First-principles data

Task: estimate the DFT (PBE) result for OsBa2C2 (P-3m1, trigonal).
Answer: magnetic moment per atom 0.00 μB/atom

Task: estimate the r2SCAN meta-GGA result for HfTi4N5 (R-3m).
Answer: magnetic moment per atom 0.00 μB/atom

Q: What does r2SCAN+rVV10 give for Tl2Pd5Se2 (P4/mmm, tetragonal)?
A: The magnetic moment per atom is 0.00 μB/atom.

Q: What does r2SCAN+D4 give for tungstic oxide (I4mm, tetragonal)?
A: The magnetic moment per atom is 0.00 μB/atom.